DFT results

hydrogen-covered silicon (110) surface, reaction Si2H6(g) + H* → SiH3* + SiH4(g) (exchange with a surface group; the molecule's Si atom gives one of its own H atoms to the leaving group, and takes the surface's) at a surface Si atom, 1.25 nm² simulation cell
functional: transition-state theory on rev-vdW-DF2//r²SCAN+rVV10
remark: not checked against measurements
log10 of the reaction rate per free site in s⁻¹ from the gas at 1 Torr and 400 °C: -8.4
log10 of the reaction rate per free site in s⁻¹ from the gas at 1 Torr and 600 °C: -5.7
log10 of the reaction rate per free site in s⁻¹ from the gas at 1 Torr and 800 °C: -3.9
log10 of the reaction rate per free site in s⁻¹ from the gas at 1 Torr and 1000 °C: -2.7
log10(k/s⁻¹) from the adsorbed state at 400 °C: -0.3